Computed values

| Compound | System | Method | Remark | Ti 2p3/2 chemical shift referenced to the substrate's own Ti 2p3/2 line [eV] |
|---|---|---|---|---|
| bare C54-phase TiSi₂(001) | surface Ti atom (bonded to 7 Si, and to O of the adsorbate; 0.1 Å below the adsorbate-free surface's top heavy atom) beside reacted W(CO)6 (split into C6O5W (on Si and Ti) and O (on Si and Ti)), adsorbed at a surface density of 0.64 × 10¹⁴ per cm² | PBEsol ΔSCF on r2SCAN+rVV10 geometries | its lab check passed, but had no case like this; the thin slab distorts; the surface is metastable, as it has a lower form; other products may be lower | 0.45 |
| clean anatase-TiO₂(101) slab | surface Ti atom (bonded to 5 O, and to Cl of the adsorbate; 0.8 Å below the adsorbate-free surface's top heavy atom; one of 2 alike) beside intact adsorbed MoOCl4, adsorbed at a surface density of 0.86 × 10¹⁴ per cm² | PBEsol ΔSCF on r2SCAN+rVV10 geometries | its lab check passed, but had no case like this; partly dissociated, with a bond stretched by over 18%; at best metastable, as a reacted form is lower; less sure for a transition metal in a compound | -0.13 |